We ran r²SCAN on Mg2H(BH4)3 in R32 and found that its volume is 15.3 Å³/atom.
When Tb2PtGe2 in C2/m is calculated with PBE, the formation energy is -1.01 eV/atom.
When Cs2CaGeBr6 in Fm-3m is calculated with r²SCAN, the magnetic moment is 0.00 μB/atom.
When Ca2BiNbO6 in R3 is calculated with r2SCAN+rVV10, the magnetic moment is 0.00 μB/atom.